| formula | space group | system | method | ¹⁴N principal hyperfine coupling constant (smallest in magnitude) [MHz] | ¹⁴N A-tensor eigenvalue of intermediate magnitude [MHz] | largest-magnitude principal value of the ¹⁴N hyperfine tensor [MHz] | core spin-polarisation contribution to the ¹⁴N Fermi contact term [MHz] |
|---|---|---|---|---|---|---|---|
| wurtzite aluminum nitride | P63mc | Pt-on-Al substitution, charge 0, spin 3/2, about C3v symmetry, nucleus: N with 4 Al at 1.89 to 1.91 Å, 3.11 Å from the atom with the most spin | HSE06 hybrid DFT | 1.51 | 1.51 | 2.99 | -0.42 |